DFT results

Zn5S3Se2 (space group R3m), -2.25% uniaxial strain along [0001] | r2SCANh | calculated band gap: 2.78 eV
NaBiW2S8 (space group C2/m, No. 12) | hybrid DFT (HSE06) | calculated band gap: 0.89 eV